First-principles data

Compound; Space group; Method; Result
LaUO2Cl2; P4mm; r2SCAN+U; magnitude of the U spin magnetic moment with spin-orbit coupling 2.28 Bohr magnetons
TlMgAuSe2; P2/c; r2SCAN+rVV10; "b-axis electron effective mass 0.32 mₑ; effective electron mass at 4° to the c direction 0.36 mₑ; mn* at 4° to the bc-plane normal 0.87 mₑ"
rhombohedral Ga2ZnPdSc4; R-3m, no. 166; DFT-r2SCAN; "mean Bader charge on scandium atoms 1.48 e; mean Bader charge on palladium atoms -1.75 e; mean Bader charge on zinc atoms -1.13 e; mean Bader charge on gallium atoms -1.52 e"
orthorhombic Ga4Y2La; Immm, no. 71; DFT-r2SCAN; density of states at the Fermi level 0.54 per eV per atom
orthorhombic PtSrP2; Cmcm, no. 63; DFT-r2SCAN; Fermi-level density of states g(EF) in the presence of SOC 0.21 per eV per atom
NaIn2UBr6; R3; DFT-HSE06; calculated Eg 2.88 eV
Zr3RhAl3; Cmcm; DFT-r2SCAN; V/N 18.6 A^3/atom
KNpB12; Fm-3m; DFT-r2SCAN; formation enthalpy -0.36 eV atom⁻¹
Na3UV2S6; C2/m; DFT-r2SCAN; "V–S nearest-neighbor distance 2.53 Å; U–S nearest-neighbor distance 2.67 Å; Na–S nearest-neighbor distance 2.77 Å"
orthorhombic PdBa2Se; Cmcm, no. 63; r2SCAN+rVV10; "intraband plasma frequency 0.95 eV; root-mean-square Fermi velocity 3.79 ×10⁵ m/s; product of electrical resistivity ρ and carrier mean free path λ 232 ×10⁻¹⁶ Ω m²; minimum unscreened plasma frequency 0.34 eV; highest plasma frequency ωp in any direction 1.40 eV; electrical resistivity times electron mean free path (ρ·λ) for transport along the best axis 129 ×10⁻¹⁶ Ω m²"
Au4GaAl; P4/mmm; DFT-r2SCAN; Fermi-level density of states g(EF) in the presence of SOC 0.26 per eV per atom
rhombohedral ZrNa8Si6O18; R-3m, no. 166; DFT-r2SCAN; V/N 12.2 A^3/atom